crystal	symmetry	method	formation energy [eV/atom]
LaY2PdAg2	P4/mmm	DFT (r2SCAN)	-0.48
tetragonal LuCdIn2	No. 123	DFT (r2SCAN)	-0.40
trigonal Sr2GaSi3	No. 156	DFT (r2SCAN)	-0.47
Sc2SnN	P63/mmc	DFT (r2SCAN)	-1.41
PrAcO2Te	Cmcm	DFT (r2SCAN)	-3.21
CaBrCl	Pca21	r2SCAN+rVV10	-2.54
K2PtAs2	Cmcm	r2SCAN+rVV10	-0.59
KMoO3	Pm-3m	DFT (PBEsol)	-2.13